Computed values

1. product complex of the gas-phase ligand exchange Ir(acac)(cod) + Si2H6 → IrH(cod) + CH3C(O)CHC(CH3)OSiH2SiH3, singlet; acac: acetylacetonate, cod: 1,5-cyclooctadiene: ωB97X-D3(BJ) Ir-O distance (bond that the reaction breaks) 2.09 Å, Ir-O Mayer bond order (bond that the reaction breaks) 0.38, Si-H distance (bond that the reaction breaks) 2.59 Å, Si-H Mayer bond order (bond that the reaction breaks) 0.07, Ir-H distance (bond that the reaction forms) 1.64 Å, Ir-H Mayer bond order (bond that the reaction forms) 0.74
2. gas-phase ligand exchange Ir(acac)(cod) + BH3 → IrH(cod) + BH2OC(CH3)(CHC(CH3)(O)), acac: acetylacetonate, cod: 1,5-cyclooctadiene: ωB97X-D3(BJ) Ir-O distance (reacting bond in the first reactant) 2.06 Å, Ir-O Mayer bond order (reacting bond in the first reactant) 0.87, Hirshfeld charge on the Ir in the first reactant 0.20 e, B-H distance (reacting bond in the second reactant) 1.20 Å, B-H Mayer bond order (reacting bond in the second reactant) 0.98, Hirshfeld charge on the B in the second reactant 0.18 e
3. gaseous Ir(acac)(chd), acac: acetylacetonato, chd: 1,3-cyclohexadiene: PBE0-D3(BJ) Ir-O distance (centre to ligand) 2.030 Å, shortest Ir-C distance (centre to ligand) 2.069 Å, longest Ir-C distance (centre to ligand) 2.103 Å, intrinsic atomic orbital charge on the central Ir 0.69 e, Bader charge on the central Ir 0.77 e